Calculated properties

ordered MgAs0.5P0.5 in P212121 by DFT (r2SCAN) => magnetization M 0.00 Bohr magnetons per atom